Simulation summary

Interstitial Mo in cubic Al3InP4 in P-43m, no. 215 (an ordered alloy) was studied in r2SCAN with HSE06 band edges (remark: a lower state may be missing; less sure for a partly filled d or f shell; a charge may not be stable; an unsure finite-size correction; the host's gap may be too narrow), where its charge-state transition level (2+/3+) referenced to the VBM equals 0.13 eV and its charge-state transition level (2+/3+) under the CBM equals 2.27 eV. a bilayer of H-WSeTe (Se-W-Te from the bottom) on H-WSeTe (Te-W-Se from the bottom) sliding from AbA BaB to AbA CbC stacking (sites lettered from the bottom, anions in capitals) was studied in r2SCAN+rVV10 (remark: not checked against measurements), where its peak interlayer shear stress on sliding from AbA BaB stacking equals 483 MPa. Within r2SCAN ΔSCF on r2SCAN+rVV10 geometries, an F atom (bonded to 2 Al of the surface) of reacted NF3 (split into N (on Al) and 3 × F (on Al)) on bare Al(111) (coverage 0.91 per nm²) (remark: not checked against measurements; other products may be lower) is found to have a F 1s BE shift (after adding the work function of the surface without adsorbates, reference: F attached to N in NF3 vapor) of -4.70 eV, a F 1s BE shift, initial-state part (adsorbate-free surface WF added, reference: F bonded to N in gas-phase NF3) of -1.83 eV and an electronic relaxation part of the work-function-corrected fluorine 1s XPS shift vs. F attached to N in NF3 vapour (Φ of the adsorbate-free surface added) of -2.87 eV. Within HSE06 (relaxed in HSE06) + transition-state theory with r2SCAN prefactors, hydrogen interstitial defect in amorphous In-Ga-Zn oxide of metal composition In:Ga:Zn = 3:2:1 (174-atom sample no. 1) (remark: a learned potential made the glass; the activation energy is too high, to judge by measurements) is found to have an Arrhenius activation energy of the defect diffusivity (q = +1, 100–400 °C) of 1.11 eV and a log10 of the Arrhenius prefactor of the diffusivity in cm²/s for charge +1 between 100 and 400 °C of -1.6. A C atom (in C6H14N; bonded to 3 H and C; one of 4 alike) of the adsorbed product of the step SiH3(NiPr2) → SiH3* + NiPr2* on clean InAs(110) (coverage 0.64 per nm²) was studied in PBEsol ΔSCF on r2SCAN+rVV10 geometries (remark: not checked against measurements; the product may have lower forms), where its C 1s binding energy shift relative to C bonded to 3 H and C in gas-phase SiH3(NiPr2) equals -1.51 eV. Within rev-vdW-DF2, an ordered monolayer of the phosphonic acid C11H26NO3P (R-PO(OH)2 → RPO3H* + H*, R = 11-aminoundecyl, H* on a surface anion) on clean wurtzite ZnO(10-10) slab (2.98 molecules per nm², 1 per cell) (remark: this kind of calculation missed its lab check; such tilts were far too large) is found to have a chain tilt angle from the surface normal of 55 degrees. Within TASK on r2SCAN geometries, 4H-SiC (P63mc) with Be on 1.56% of the C sites (7.6×10²⁰ cm⁻³) (periodic array of neutral dopants, site beside 4 Si (quasi-cubic), at the undoped r2SCAN lattice, site symmetry 3m, no spin-orbit coupling) (remark: not checked against measurements; another form is close in energy, and other methods may prefer it) is found to have a computed gap between occupied and unoccupied bands of the doped supercell at the sampled k-points of 0.335 eV. The band of the rock of CH3 bonded to N (the 3rd highest in wavenumber of 3 such; one mode per cell) at the reacting site after the step SiMe3(NMe2) → SiMe3* + NMe2* on pristine Cu(111) (0.9 nm² cell) was studied in GGA-PBEsol (remark: such values missed their lab check in r2SCAN+rVV10; the product may have lower forms), where its harmonic normal-mode frequency equals 1039 cm-1. An O atom (of a hydroxyl; neighbours Ga at 1.94 Å (which has 5 O), In at 2.32 Å (6 O), In at 2.59 Å (5 O); H at 0.970 Å; 0.97 Å from the defect) at interstitial H (charge -1; as a hydroxyl; nearest metals Ga at 2.3 Å, Ga at 2.6 Å, In at 2.6 Å, In at 2.9 Å and Ga at 3.1 Å) in In-Ga-O in the amorphous phase (In:Ga at. ratio 1:1) was studied in LAK ΔSCF on r2SCAN geometries (remark: a learned potential made the glass; metals trap two of the electrons, and in HSE06 such forms are almost never as stable as charge +1; includes a lasting rearrangement of the glass; without the cell's charged background, about 0.2 eV higher per unit of positive charge), where its O 1s core-level shift (CLS) from the mean O binding energy in the pristine film equals 1.94 eV. The recoil ejection of SO3 from the surface of monolayer of MoS2, then modified (S replaced by 2 O: 5.7 per nm²) (kick along the outward normal to the group SO3 as a whole with ligands that it shared with its neighbours, which has 1 S-O and 1 O-Mo bonds to the surface and whose S lies 0.71 Å below the highest atom, 1.40 nm² cell at 0 K) was studied in RPBE on r2SCAN geometries (remark: not checked against measurements), where its rigid separation energy of neutral SO3 from the surface (no atoms relaxed) equals 1.91 eV. Within r²SCAN, a Be-for-B substitution neighboring a C-for-B substitution in c-BN (in its lowest form at each charge) (remark: the pair may not be bound; not checked against measurements) is found to have a charge-state -2 relaxation volume, Fermi level pinned to the valence band edge of 6.7 Å³, a trace of the relaxation volume tensor for q = -2, E_F at the CBM of 5.6 Å³, a lower bound over defect orientations of the formation energy change per unit tensile biaxial strain in the (001) plane, charge -2, Fermi level at VBM of -297 meV/%, a maximum dE_f/dε over defect orientations for biaxial tensile strain in the (001) plane, q = -2, E_F at the VBM of -196 meV/%, a rate of change of the formation energy with uniaxial-stress tensile strain along [110], q = -2, Fermi energy at the valence band edge, lowest value over orientations of -198 meV/% and a max ∂E_form/∂ε for [110] uniaxial stress, tension positive, maximum taken over orientations, charge state q = -2, ε_F = VBM of -22 meV/%. Within RPBE//rev-vdW-DF2, adsorbed HN(CH3)2 on the Al/Cu-terminated (001) facet of the η2 phase of CuAl (lattice parameters a > c > b) (remark: the same calculation in rev-vdW-DF2 missed its lab check on binding energies) is found to have a harmonic Gibbs free energy of adsorption at 10 Pa and 200 °C of 0.63 eV, a harmonic Gibbs free energy of adsorption at 10 Pa and 300 °C of 0.88 eV and a harmonic Gibbs free energy of adsorption at 10 Pa and 400 °C of 1.13 eV. Within r²SCAN, a Cu-for-Ti substitution in rutile TiO2 in P4_2/mnm, no. 136 (charge -3, atom: Ti with 6 O at 1.84 to 2.05 Å, 3.5 Å from the defect) is found to have a ground-state Bader charge of Ti of 2.31 e and a shift in the QTAIM atomic charge of Ti from its value in the defect-free crystal of -0.04 e. Within PBEsol on HSE06 geometries, F on O's site next to Ga on Sn's site in rutile SnO2 in P42/mnm (charge +1, spin 1/2, about Cs symmetry, nucleus: Sn with 6 O at 2.01 to 2.20 Å, 2.2 Å from the atom with the most spin) (remark: the isotropic part lacks core polarization) is found to have an isotropic ¹¹⁹Sn hyperfine coupling constant A_iso of 125 MHz and a ¹¹⁹Sn dipolar hyperfine coupling T (A∥ = a_iso + 2T) of 3.16 MHz. Within collision-limit rate theory on r2SCAN-D4//ωB97X-D3(BJ), In(NH2)Cl2 + NH3 → In(NH2)2Cl + HCl (gas-phase protonolysis) (remark: the same calculation in ωB97M-V missed its lab check on rates; no saddle was found, and the real rate may be far lower) is found to have an upper bound on log10(k_∞/cm³ molecule⁻¹ s⁻¹) at 100 °C of -23.5, an upper bound on log10(k_∞/cm³ molecule⁻¹ s⁻¹) at 200 °C of -20.4, an upper bound on log10(k_∞/cm³ molecule⁻¹ s⁻¹) at 300 °C of -18.4 and an upper bound on log10(k_∞/cm³ molecule⁻¹ s⁻¹) at 400 °C of -16.9. Within r2SCAN on HSE06 geometries, a Sn-for-La substitution in hexagonal La2O3 (charge 0, spin 1/2, about C3v symmetry) (remark: this charge is never the stable one) is found to have a summed spin population Σρ(La) of 0.05 electrons, a summed spin population Σρ(O) of 0.52 electrons and a summed spin population Σρ(Sn) of 0.43 electrons. Within r2SCAN ΔSCF, a Mg-for-Al substitution neighboring a Ti-for-Al substitution in wurtzite AlN in P6_3mc, no. 186 (charge 0, atom: N with 1 Ti at 1.87 Å, 2 Al at 1.88 Å and 1 Mg at 2.07 Å, 1.9 Å from the defect) (remark: such values missed their lab check) is found to have a N 1s binding energy shift with respect to the pristine bulk of -0.11 eV, a N 1s initial-state CLS vs. defect-free bulk of 0.24 eV and a final-state term of the N 1s CLS (referenced to the defect-free bulk) of -0.35 eV. The reaction H2O(g) → O(surface) + H2(g) on 4H-SiC(000-1), with one H on each top C atom, after adsorbing 6.1 O per nm² (0.98 nm² cell) was studied in r2SCAN+rVV10 (remark: this method missed its lab check on metals; a rebuilt layer, which a real surface needn't reach; on the hexagonally stacked one of this polytype's two terraces; this coverage is unstable against its neighbours, or a lower structure was missed), where its mean ΔE_rxn from zero up to this coverage equals 0.10 eV. Within r2SCAN+rVV10, the reaction Pb* + 2 F* + 2 NH3(g) → Pb vacancy + PbF2(NH3)2(g) at a top Pb atom (originally bonded to 7 F) on (111) surface of β-PbF2 (1.35 nm² cell) (remark: not checked against measurements; the vacancy's form may be peculiar to r2SCAN+rVV10) is found to have an overall reaction energy per removed atom of 1.18 eV. Brittle cleavage along a (10-10) sheet of Pd solutes occupying Ta lattice sites in hexagonal TaN in P-6m2, no. 187 (WC-type structure, 2.95 Pd per nm² or 1 per 4 primitive cells of the plane, neutral cell, cut between atomic planes 1.70 Å apart, with N outermost on one side and Ta on the other) was studied in r²SCAN (remark: not checked against measurements; r2SCAN probably overstates the clean faces' magnetism), where its change in the work of rigid separation from the pure host value, per palladium atom equals -4.53 eV, its maximum traction under rigid separation equals 42.9 GPa and its relative change in maximum cleavage stress compared with the pristine crystal equals -31.8 %. Within r²SCAN, the 11 O atoms (those within 4 Å of the defect) at an O vacancy (charge +2; the missing O was bonded to 2 In and 2 Zn; nearest metals Zn at 2.1 Å, In at 2.2 Å, In at 2.4 Å, Zn at 3.1 Å and In at 3.8 Å) in amorphous In-Ga-Zn-O (In:Ga:Zn = 3:1:1) (remark: not checked against measurements; a learned potential made the glass; without the cell's charged background, about 0.2 eV higher per unit of positive charge) is found to have a mean initial-state O 1s core-level shift (CLS) in binding energy vs. the same atoms without the defect of 0.18 eV. An ordered monolayer of the alkene C6H12 (C-H* + R-CH=CH2 → C-CH2CH2R*, R = butyl) on diamond(111) fully terminated by H, one H per top-layer C atom (5.21 molecules per nm², 2 per cell) was studied in rev-vdW-DF2 (remark: this kind of calculation missed its lab check; such tilts were far too large), where its average chain tilt angle with respect to the surface normal equals 13.5 degrees. Within r2SCAN+rVV10, a gain peak (mostly the C-H stretch of CH2 bonded to C and N; the lower in wavenumber of 2 such) in the infrared difference spectrum (after less before, reacting groups only, field normal to the surface, 20 cm-1 line width) of the step Ge-H* + Hf(NEtMe)4 → Ge-NEtMe* + HfH(NEtMe)3 on Ge(100)-(2×1):H with one H bonded to each Ge of every dimer (1.3 nm² cell) (remark: the product may have lower forms) is found to have a harmonic normal-mode frequency of 2886 cm-1. An isolated 0.75 nm thick (101) slab of tetragonal Al2Cu in I4/mcm, no. 140 (12 atomic layers, both faces Al-terminated and cut 0.34 Å above the next Cu layer, with 4.3 F atoms/nm² adsorbed in an ordered layer on the top face, 300 K, current along [010]) was studied in RPBE on rescaled r2SCAN geometries (remark: not checked against measurements), where its width-normalized ballistic conductance at ΔE_F = -0.2 eV equals 5.93 G₀/nm, its width-normalized ballistic conductance at ΔE_F = -0.1 eV equals 6.00 G₀/nm, its width-normalized ballistic conductance at ΔE_F = +0.1 eV equals 5.98 G₀/nm and its width-normalized ballistic conductance at ΔE_F = +0.2 eV equals 5.73 G₀/nm.